Calculated properties

| Formula | Space group | System | Theory | Remark | Result | observed |
|---|---|---|---|---|---|---|
| tetragonal Al₂GeSe | I4̄2d, No. 122 | - | PBEsol | - | electron effective mass 0.32 m₀ | - |
| HgZnSSe | R3m | +3% biaxial strain in the (0001) plane, other dimensions held | PBE0 | - | computed direct gap E_g,dir 1.373 eV | - |
| hexagonal NbTe | P6₃/mmc, No. 194 | - | PBEsol | - | Debye temperature derived from elastic moduli 336.6 K | - |
| In2Si2O7 | Fd-3m | - | r2SCAN | - | hole effective mass (harmonic mean over directions) 1.632 m₀ | - |
| monoclinic TlGeTe₃ | P2₁/m, No. 11 | - | PBEsol | - | E_f 0.00 eV/atom | - |
| Sb2S3 | R-3c | at 1.5 GPa | r2SCAN | - | onset of the high-absorption region (α ≥ 10/μm) 1.852 eV; reflectance R at λ = 589 nm 41.21 %; index of refraction at 589 nm 4.429; 589 nm extinction coefficient 0.812; index of refraction at 193 nm 1.104; 193 nm extinction coefficient 1.851 | Sb2S3 (amorphous) at ambient pressure: refractive index 3.148 (at 633 nm, ellipsometry) |
| CF₄ phase II | - | at 4 GPa | HSE06+D3 | - | largest F–ligand distance in the first coordination shell 1.322 Å; relative volume change -20.63 % | - |
| tetragonal Fe₂USi₂ | I4/mmm, No. 139 | +0.75% biaxial strain in the (001) plane | PBEsol+SOC | - | N(E) within ~0.2 eV of E_F 1.073 states/eV per atom | - |
| MoPd4Ag | Pmmm | - | HSE06 | - | computed E_gap 0.00 eV | - |
| tetragonal PtRh₆Co | P4/mmm, No. 123 | - | HSE06 | - | computed E_gap 0.00 eV | - |
| Ta2Pt2AlIn | P-4m2 | - | r2SCAN+rVV10 | - | computed E_gap 0.98 eV | - |
| rhombohedral AlGa₄N₂As₃ | R3m, No. 160 | +2% biaxial strain in the (0001) plane, other dimensions held | PBEsol | - | N(E) within ~0.2 eV of E_F 0.075 states/eV per atom; E_strain 7.886 meV/atom; mean in-plane stress σ_∥ (positive = tensile) 3.782 GPa | - |
| orthorhombic Ni₃Fe₃V₂ | Pmmm, No. 47 | - | PBEsol+DMFT | - | highest long-lived on-site d-electron moment in the paramagnetic (PM) phase 1.088 Bohr magnetons; largest instantaneous d-shell moment m_inst 2.041 Bohr magnetons; mass enhancement m*/m 2.042 | - |
| Mg2ZrAg | I4/mmm | - | PBEsol | - | N(E) within ~0.2 eV of E_F 0.467 states/eV per atom | - |
| Bi3Se3O2 | I4/mmm | - | HSE06+D3(BJ) | - | computed direct gap E_g,dir 0.907 eV | - |
| Au3Ag4Cu2In3 | P3m1 | - | r2SCAN | - | a 3.037 Å; lattice constant c 26.88 Å; theoretical density 11.56 g cm⁻³; average nearest-neighbor distance ⟨d_NN⟩ 2.806 Å | - |
| tetragonal HfRb₄S₄ | I4̄2m, No. 121 | - | LDA | doubtful: it relaxed to a cell whose proportions differ from the given one's by over 8% | lowest q = 0 optical phonon frequency ν_opt (minus sign if imaginary) 23.89 cm⁻¹ | - |
| cubic HgEu | Pm3̄m, No. 221 | started as Pnma | r2SCAN | doubtful | N(E) within ~0.4 eV of E_F 2.433 states/eV per atom | - |
| rhombohedral Al₅In₂As₄Sb₃ | R3m, No. 160 | - | r2SCAN | - | volume 27.1 Å³ per atom | - |
| WMnFeGa | P-43m | - | MACE-MPA-0 (machine-learned potential) | - | modulus of rigidity (Hill average) 78.12 GPa; Young's modulus (Voigt–Reuss–Hill average) 203.4 GPa; maximum phonon frequency at Γ (simulation cell) 247.5 cm⁻¹; energy relative to the ordered F4̄3m structure 4.953 meV/atom; Voigt-Reuss-Hill Poisson ratio ν_VRH 0.302; polycrystalline longitudinal elastic wave velocity v_l 4.872 km/s | - |
| triclinic GaAlIn₂Se₄ | P1, No. 1 | - | PBEsol | - | largest Al–ligand distance in the first coordination shell 2.436 Å | - |
| tetragonal PbGe₂SeTe₂ | I4/mmm, No. 139 | - | r2SCAN | - | theoretical density 6.847 g cm⁻³; average nearest-neighbor distance ⟨d_NN⟩ 2.947 Å; a 4.277 Å; lattice constant c 18.21 Å; average of the 6 shortest interatomic distances from the Pb site 3.079 Å | - |
| orthorhombic NiZrSi₂ | Cmcm, No. 63 | - | MACE-MPA-0 (machine-learned potential) | - | K_0 151 GPa | - |
| orthorhombic Nb₃SnPb₂O₉ | Cmmm, No. 65 | +2.25% shear strain between [100] and [001] | PBEsol | - | computed E_gap 0.00 eV | - |
| tetragonal Al₅CoMn₄ | P4/mmm, No. 123 | - | PBEsol | - | a 2.755 Å; lattice constant c 16.37 Å; theoretical density 5.525 g cm⁻³; average nearest-neighbor distance ⟨d_NN⟩ 2.530 Å | - |
| orthorhombic AgNb₅ | Cmmm, No. 65 | - | PBEsol | - | N(E) within ~0.2 eV of E_F 0.932 states/eV per atom | - |
| 2H-WSe₂ | - | - | rev-vdW-DF2 | - | electron effective mass 0.48 m₀ | - |
| tetragonal Ru₅MnSi₄ | P4/mmm, No. 123 | - | r2SCAN | not the ground state | a 2.922 Å; lattice constant c 14.78 Å; theoretical density 8.851 g cm⁻³; average nearest-neighbor distance ⟨d_NN⟩ 2.497 Å | - |
| C8H18N2O4 | C2/m | at 4 GPa | HSE06+D3(BJ) | doubtful | hole effective mass (harmonic mean over directions) 1.722 m₀ | - |
| tetragonal Hf₂ZnMgIr₄ | I4/mmm, No. 139 | - | PET-MAD-S 1.6 (machine-learned potential) | - | volume 15.7 Å³ per atom | - |
| trigonal MnS₂ | P3̄m1, No. 164 | +3.6% biaxial strain in the (0001) plane, other dimensions held | HSE06 | - | magnetization M 1.00 μB per atom | - |
| orthorhombic Cu₂LuMg | Amm2, No. 38 | - | MACE-MPA-0 (machine-learned potential) | - | K_0 62 GPa | - |